With r2SCAN meta-GGA, we obtain for Hf<sub>2</sub>Ni<sub>3</sub>Al<sub>5</sub> (Cmc2<sub>1</sub>, #36) a density of 7.47 g/cm³, an energy above competing phases of 53 meV/atom, a cohesive energy of 5.07 eV/atom and a states at Fermi level of 0.37 per eV per atom.
Calculations on PbSc3N2 (P63/mmc) with r²SCAN+rVV10 yield a density of 6.74 g/cm³, an energy above competing phases of 0 meV/atom, a cohesive energy of 5.90 eV/atom and a states at Fermi level of 0.21 per eV per atom.